DFT results

Within DFT-r2SCAN, H_i^0 in WSc2Ba3O9 (space group P-3m1) (30-atom host supercell, chemical potentials taken from the elemental phases) is found to have an E_f of 1.4 eV.

The (11-20) facet of Pd4Sc2LaMg (space group R-3m) (4.6 Å thick film) was studied in r2SCAN+D3(BJ)-ATM (remark: doubtful: it includes the strain energy of another functional's geometry), where its specific surface energy equals 1.3 J/m².